Formula  Case  Method  Remark  log10 of the number of barrier crossings per second per free site from the gas at 1 Torr, 100 °C  log10 of the number of barrier crossings per second per free site from the gas at 1 Torr, 200 °C  log10 of the number of barrier crossings per second per free site from the gas at 1 Torr, 300 °C  log10 of the number of barrier crossings per second per free site from the gas at 1 Torr, 400 °C  log10 of the rate constant in s⁻¹ from the adsorbed state at 100 °C  log10 of the rate constant in s⁻¹ from the adsorbed state at 200 °C
diamond(111), with one H on each top C atom  reaction C-H* + HfCl4 → C-HfCl3* + HCl (ligand exchange on a hydrogen-ended surface), 0.88 nm² cell  transition-state theory on r2SCAN+rVV10  not checked against measurements  -42.5  -33.3  -27.3  -23.1  -35.7  -25.6